DFT results

We ran PBEsol on CrGe2S3 in Immm (-2.4% uniaxial strain along [001]) and found that its density of states within about 0.2 eV of the Fermi level is 0.261 states/eV per atom, its spin polarisation near the Fermi level is 99.40 %, its largest spin moment on one atom is 3.505 μB, its energy relative to the unstrained cell is 2.777 meV/atom and its uniaxial stress, positive in tension is -1.993 GPa.
When W3Mo2N5 in Cm (-0.5% biaxial strain in the (100) plane) is calculated with r2SCAN, the density of states within about 0.2 eV of the Fermi level is 0.498 states/eV per atom, the energy relative to the unstrained cell is 0.978 meV/atom and the mean in-plane stress, positive in tension is -3.077 GPa.
When ZrWC2 in P-6m2 is calculated with WC, the density of states within about 0.2 eV of the Fermi level is 0.174 states/eV per atom and the mean Fermi velocity is 4.822 10⁵ m/s.
When TaNiSi2 in Pmn21 (on the lattice of HfNiSi2) is calculated with PBE (remark: doubtful: a control may not isolate what it is meant to, or may not be quite as described), the density of states within about 0.2 eV of the Fermi level is 0.515 states/eV per atom.
We ran PBEsol on TaNbW2 in P2/m (+1% biaxial strain in the (001) plane) and found that its density of states within about 0.2 eV of the Fermi level is 0.688 states/eV per atom, its energy relative to the unstrained cell is 3.314 meV/atom and its mean in-plane stress, positive in tension is 3.503 GPa.
When TiWN in P3m1 is calculated with PBE, the density of states within about 0.2 eV of the Fermi level is 0.404 states/eV per atom and the mean Fermi velocity is 5.420 10⁵ m/s.
When Ni2Ga3 in P-3m1 is calculated with LDA, the density of states within about 0.2 eV of the Fermi level is 0.284 states/eV per atom.
We ran optB86b-vdW on YRe2SiC in Cmcm (at 8 GPa) and found that its density of states within about 0.2 eV of the Fermi level is 0.425 states/eV per atom.
We ran vdW-DF-cx on ZnGeN2 in Ima2 (at 5 GPa) and found that its density of states within about 0.2 eV of the Fermi level is 0.114 states/eV per atom.
When BaN2 in C2/c (-1.2% uniaxial strain along [100]) is calculated with r2SCAN, the density of states within about 0.2 eV of the Fermi level is 0.483 states/eV per atom, the energy relative to the unstrained cell is 0.429 meV/atom and the uniaxial stress, positive in tension is -0.617 GPa.
When MnPTe3 in C2/m is calculated with PBE+D2, the density of states within about 0.2 eV of the Fermi level is 0.412 states/eV per atom and the largest spin moment on one atom is 2.632 μB.
We ran LDA on PbWS2Se2 in P2/m (+0.8% uniaxial strain along [001]) (remark: doubtful) and found that its density of states within about 0.2 eV of the Fermi level is 0.361 states/eV per atom.
We ran PBE on Co4GeTi in P-6m2 (at 10 GPa) and found that its density of states within about 0.2 eV of the Fermi level is 0.982 states/eV per atom.
We ran PBEsol on WMo in P2/m (+3% biaxial strain in the (001) plane) and found that its density of states within about 0.2 eV of the Fermi level is 0.554 states/eV per atom, its energy relative to the unstrained cell is 41.64 meV/atom and its mean in-plane stress, positive in tension is 13.64 GPa.
We ran PBE on SnSi3 in P-4m2 (on the lattice of GeSi3) (remark: doubtful) and found that its density of states within about 0.2 eV of the Fermi level is 0.022 states/eV per atom.
When AuBiAsCl in R3m is calculated with PBE, the density of states within about 0.2 eV of the Fermi level is 0.660 states/eV per atom and the mean Fermi velocity is 4.588 10⁵ m/s.
When a 2D sheet of Ta3NbS8 (+2% biaxial strain in its plane) is calculated with PBEsol, the density of states within about 0.2 eV of the Fermi level is 0.716 states/eV per atom, the energy relative to the unstrained cell is 11.46 meV/atom and the mean in-plane stress, positive in tension is 2.945 N/m.
When Pt3SSe5 in P3m1 is calculated with rev-vdW-DF2, the density of states within about 0.2 eV of the Fermi level is 0.215 states/eV per atom.
We ran PBEsol on Ga5PAs2Sb2 in R3m (at 1.5 GPa) (remark: doubtful) and found that its density of states within about 0.2 eV of the Fermi level is 0.033 states/eV per atom.
We ran PBE on Ti4HfCN4 in R3m (-1% uniaxial strain along [11-20]) and found that its density of states within about 0.2 eV of the Fermi level is 0.385 states/eV per atom, its energy relative to the unstrained cell is 1.398 meV/atom and its uniaxial stress, positive in tension is -4.364 GPa.
We ran r2SCAN+D3(BJ) on TlTaSe4 in P-6m2 and found that its density of states within about 0.2 eV of the Fermi level is 0.804 states/eV per atom.
We ran LDA on SnGe in P63mc and found that its density of states within about 0.2 eV of the Fermi level is 0.047 states/eV per atom.
We ran PBE on PdCoSe2 in R-3m and found that its density of states within about 0.2 eV of the Fermi level is 0.890 states/eV per atom and its mean Fermi velocity is 2.448 10⁵ m/s.
When C15 HfCo2 in Fd-3m (spins alternating (001) planes) is calculated with PBE (remark: doubtful), the density of states within about 0.2 eV of the Fermi level is 1.421 states/eV per atom.